DFT results

* F5 Li3 Mn1 in P2$_1$: GGA-PBE maximum local moment m$_{max}$ 4.14 μB, saturation magnetic polarisation J$_s$ 0.00 T, ferromagnetic stabilization energy relative to the lowest competing magnetic order -38 meV per magnetic atom